Calculations on OsP2O (No. 11) with r2SCAN yield a magnetization M of 0.00 Bohr magnetons per atom.
Calculations on defect chalcopyrite CdGa2Se4 (No. 82) with r2SCAN yield a magnetization M of 0.00 Bohr magnetons per atom.
With r2SCAN+rVV10, we obtain for CsScH3 (No. 194) a magnetization M of 0.00 Bohr magnetons per atom.
With r2SCAN, we obtain for IrZn (No. 12) a magnetization M of 0.00 Bohr magnetons per atom.
With r2SCAN+rVV10, we obtain for CaLu2Po4 (No. 65) a magnetization M of 0.00 Bohr magnetons per atom.
Calculations on K2Li3AlSe4 (No. 21) with r2SCAN yield a magnetization M of 0.00 Bohr magnetons per atom.
Calculations on MgBe2Cl6 (No. 21) with r2SCAN yield a magnetization M of 0.00 Bohr magnetons per atom.
Calculations on Nb2NS2 (No. 164) with optB86b-vdW yield a magnetization M of 0.00 Bohr magnetons per atom.
With r2SCAN+rVV10, we obtain for SnGeTe2 (No. 8) a magnetization M of 0.00 Bohr magnetons per atom.
Calculations on LiYCl4 (P4/nbm) with r2SCAN+D4 yield a magnetization M of 0.00 Bohr magnetons per atom.
With HSE06+D3, we obtain for ZrSe3 (P21/m) a magnetization M of 0.00 Bohr magnetons per atom.
With r2SCAN, we obtain for Ba7Ca (Im-3m) a magnetization M of 0.00 Bohr magnetons per atom.